* AcSCl(110) surface [No. 216], 7.4 Å thick film: PET-OMat-S (machine-learned potential) surface energy 0.45 J/m²
* SnAg$_6$Au$_5$(001) surface [No. 71], 18.4 Å thick film: HSE06 (remark: doubtful: it includes the strain energy of another functional's geometry) surface energy 0.95 J/m²
* NbGaF6 [Fm-3m], (001) surface, 4.5 Å film: PET-MAD-S 1.6 (machine-learned potential) surface energy 0.08 J/m²
* TiLaSb$_2$(101) surface [No. 129], 11.9 Å thick film: r²SCAN+SOC surface energy 0.98 J/m²
* Y4CN [Imma], (110) surface, 10.0 Å film: TM (remark: doubtful: it includes the strain energy of another functional's geometry) surface energy 1.13 J/m²
* Pt$_3$PdGe$_2$(010) surface [No. 26], 15.2 Å thick film: r²SCAN+SOC (remark: doubtful: it includes the strain energy of another functional's geometry) surface energy 1.22 J/m²
* Sc$_3$Te$_4$(001) surface [No. 12], 18.8 Å thick film: r²SCAN surface energy 0.97 J/m²
* WV$_2$(10$\bar{1}$0) surface [No. 164], 11.0 Å thick film: PBEsol surface energy 3.20 J/m²
* Zn$_2$MgSSe$_2$(100) surface [No. 44], 9.9 Å thick film: PBEsol surface energy 0.45 J/m²
* La$_6$GeSe$_5$(010) surface [No. 12], 19.3 Å thick film: HISS (remark: doubtful: it includes the strain energy of another functional's geometry) surface energy 0.84 J/m²
* PbTe [P63/mmc], (11-20) surface, 11.2 Å film: LDA (remark: doubtful: it includes the strain energy of another functional's geometry) surface energy 0.52 J/m²
* NiPt$_2$W(100) surface [No. 139], 7.6 Å thick film: EAM (force field) surface energy 2.29 J/m²
* Sc3SiSe [P21/m], (100) surface, 14.9 Å film: PET-MAD-S 1.6 (machine-learned potential) surface energy 0.93 J/m²
* Cu$_2$RhSc$_3$(10$\bar{1}$0) surface [No. 164], 11.8 Å thick film: HSE06 (remark: doubtful: it includes the strain energy of another functional's geometry) surface energy 1.61 J/m²
* SnOsNbLi(110) surface [No. 216], 6.7 Å thick film: PET-MAD-S 1.6 (machine-learned potential) surface energy 1.64 J/m²
* Zn$_2$CdPbSe$_4$(100) surface [No. 82], 15.3 Å thick film: HSE06 surface energy 0.27 J/m²